First-principles data

Task: estimate the r2SCAN meta-GGA result for the (11-20) surface of IrPd5 (space group P-6m2) (5.5 Å film).
Answer: workfunction 5.01 eV

Q: What does HISS give for orthorhombic CoRu3Ni3 (space group Imm2, #44)?
A: The net magnetic moment μ is 1.03 μ_B/atom.